DFT results

compound, space group, system, functional, remark, result, measured
PtGe2, "Pnnm, no. 58", -, DFT (PBE), -, density of states N(E) averaged over approximately EF ± 0.2 eV 0.373 states/eV per atom, -
Ti4Al2CN, P-3m1, -1% biaxial strain in the (0001) plane, r²SCAN+rVV10, -, density of states N(E) averaged over approximately EF ± 0.2 eV 0.419 states/eV per atom, -
1T-PtSe2, -, at a pressure of 2 GPa, r2SCAN meta-GGA, -, density of states N(E) averaged over approximately EF ± 0.2 eV 0.194 states/eV per atom, -
ordered W0.5Mo0.5O3, "P4/mmm, no. 123", at a pressure of 7.5 GPa, revTPSS, doubtful, density of states N(E) averaged over approximately EF ± 0.2 eV 0.078 states/eV per atom, -
SiC, P63/mmc, -, PW91, -, density of states N(E) averaged over approximately EF ± 0.2 eV 0.125 states/eV per atom; energy relative to the P3m1 phase 828.9 meV per atom, -
InGa2AlSe6, R3, "-3% uniaxial strain along [0001], other dimensions held", optB88-vdW, "doubtful: the k-mesh, or the interpolation on it, may be too coarse", density of states N(E) averaged over approximately EF ± 0.2 eV 0.020 states/eV per atom, -
vacancy-ordered double perovskite Cs2WCl6, -, -, DFT (PBE), -, density of states N(E) averaged over approximately EF ± 0.2 eV 1.476 states/eV per atom; Hill-averaged shear modulus GH 4.14 GPa; VRH Young's modulus 10.69 GPa; elastic tensor component C11 12.95 GPa; elastic tensor component C12 6.32 GPa; elastic tensor component C44 4.80 GPa, -
Pb7C, "Amm2, no. 38", -, PBE+SOC, -, density of states N(E) averaged over approximately EF ± 0.2 eV 0.507 states/eV per atom, -
WSiC2, "P3m1, no. 156", -, DFT (PBE), -, density of states N(E) averaged over approximately EF ± 0.2 eV 0.351 states/eV per atom, -
ZrNb2CN2, Immm, -, DFT (PBE), -, density of states N(E) averaged over approximately EF ± 0.2 eV 0.389 states/eV per atom, -
Ag6InSn, "Pmm2, no. 25", +1% equibiaxial strain in (100), DFT (PBE), -, density of states N(E) averaged over approximately EF ± 0.2 eV 0.316 states/eV per atom; strain-induced change in total energy 1.341 meV per atom; ⟨σ∥⟩ (tension positive) 1.078 GPa, -
W3Cr3Ga2, "Pmm2, no. 25", using the V3Cr3Ga2 cell parameters, r2SCAN meta-GGA, -, density of states N(E) averaged over approximately EF ± 0.2 eV 0.532 states/eV per atom, -
orthorhombic Ti3Sn, -, uniaxial strain ε = +2% along [010], r2SCAN meta-GGA, -, density of states N(E) averaged over approximately EF ± 0.2 eV 0.848 states/eV per atom; strain-induced change in total energy 2.829 meV per atom; axial stress under uniaxial loading (tensile positive) 2.889 GPa, -
FeCoSi4, R-3m, at 5 GPa, DFT (PBEsol), -, density of states N(E) averaged over approximately EF ± 0.2 eV 0.568 states/eV per atom, -
ordered GaTe0.5S0.5, "R-3m, no. 166", +0.5% equibiaxial strain in (10-10), DFT-LDA, -, density of states N(E) averaged over approximately EF ± 0.2 eV 0.439 states/eV per atom; mean carrier speed at the Fermi energy 8.233 10⁵ m/s; strain-induced change in total energy 0.392 meV per atom; ⟨σ∥⟩ (tension positive) 0.508 GPa, -
rock salt YSe, -, +1.2% equibiaxial strain in (001), r2SCAN meta-GGA, -, density of states N(E) averaged over approximately EF ± 0.2 eV 0.502 states/eV per atom; mean carrier speed at the Fermi energy 8.328 10⁵ m/s; strain-induced change in total energy 4.323 meV per atom; ⟨σ∥⟩ (tension positive) 2.430 GPa, -
VZrCN, "P4/mmm, no. 123", -, WC, doubtful, density of states N(E) averaged over approximately EF ± 0.2 eV 0.618 states/eV per atom; mean carrier speed at the Fermi energy 4.394 10⁵ m/s, -
Zr2CSn MAX phase, -, -, DFT (PBE), -, density of states N(E) averaged over approximately EF ± 0.2 eV 0.404 states/eV per atom, -
GdLaPd4, F-43m, -, r2SCAN meta-GGA, doubtful, density of states N(E) averaged over approximately EF ± 0.2 eV 0.333 states/eV per atom; spin polarisation of the electronic states near the Fermi level 9.48 %, -
Nb4BPTe2, P-3m1, -, DFT (PBE), -, density of states N(E) averaged over approximately EF ± 0.2 eV 0.577 states/eV per atom, -
SnSi2, "Imma, no. 74", -, DFT-LDA, -, density of states N(E) averaged over approximately EF ± 0.2 eV 0.131 states/eV per atom, -
AuCuSn2, P-3m1, -, PBEsol+SOC, -, density of states N(E) averaged over approximately EF ± 0.2 eV 0.324 states/eV per atom; mean carrier speed at the Fermi energy 11.18 10⁵ m/s, -
ZrTiGeSi3, C2, -1% biaxial strain in the (001) plane, DFT (PBEsol), -, density of states N(E) averaged over approximately EF ± 0.2 eV 0.340 states/eV per atom, -
CuZnS2, "P-4m2, no. 115", "+2% (110) biaxial strain, out-of-plane dimension fixed", DFT (PBE), -, density of states N(E) averaged over approximately EF ± 0.2 eV 0.700 states/eV per atom; mean carrier speed at the Fermi energy 3.077 10⁵ m/s; strain-induced change in total energy 6.838 meV per atom; ⟨σ∥⟩ (tension positive) 2.897 GPa, -
PtPdCo2Si4, "Pm, no. 6", -, DFT (PBE), -, density of states N(E) averaged over approximately EF ± 0.2 eV 0.293 states/eV per atom, -
MnCu2Al Heusler alloy, -, -, DFT (PBEsol), -, density of states N(E) averaged over approximately EF ± 0.2 eV 0.340 states/eV per atom; mean carrier speed at the Fermi energy 7.345 10⁵ m/s; spin polarisation of the electronic states near the Fermi level -1.03 %; largest local magnetic moment (spin contribution) 3.320 μB, "ordered moment 4 μB (Heusler, for Mn)"
Mg3Pd3As4, "P-43m, no. 215", -, revTPSS, doubtful, density of states N(E) averaged over approximately EF ± 0.2 eV 0.534 states/eV per atom, -
AgCuPdAl, "F-43m, no. 216", -, LAK, -, density of states N(E) averaged over approximately EF ± 0.2 eV 0.322 states/eV per atom; mean carrier speed at the Fermi energy 11.17 10⁵ m/s, -
Ca3In, "Fm-3m, no. 225", "+2% (001) biaxial strain, out-of-plane dimension fixed", r2SCAN meta-GGA, -, density of states N(E) averaged over approximately EF ± 0.2 eV 0.671 states/eV per atom; mean carrier speed at the Fermi energy 4.317 10⁵ m/s; strain-induced change in total energy 4.108 meV per atom; ⟨σ∥⟩ (tension positive) 1.048 GPa, -
SbVS4, "P-6m2, no. 187", using the SbNbS4 cell parameters, rVV10, -, density of states N(E) averaged over approximately EF ± 0.2 eV 0.501 states/eV per atom; spin polarisation of the electronic states near the Fermi level 13.51 %; Hill-averaged shear modulus GH 12.80 GPa; VRH Young's modulus 33.95 GPa; elastic tensor component C11 99.91 GPa; elastic tensor component C12 26.80 GPa, -
SnZrWS6, "P3m1, no. 156", using the SnZrWSe6 cell parameters, DFT-LDA, -, density of states N(E) averaged over approximately EF ± 0.2 eV 0.221 states/eV per atom, -
Hf3CoRu2B3, "Amm2, no. 38", +2% equibiaxial strain in (100), DFT (PBEsol), "doubtful: the average over energy may be far from the value at the Fermi level itself, and can even change the other way", density of states N(E) averaged over approximately EF ± 0.2 eV 0.241 states/eV per atom, -